Computed values

crystal  symmetry  theory  nearest neighbours (Rh–Rh) [Å]  nearest neighbours (Ca–Rh) [Å]  nearest neighbours (La–Rh) [Å]
CaLaRh4  #216  r2SCAN  2.68  3.15  3.15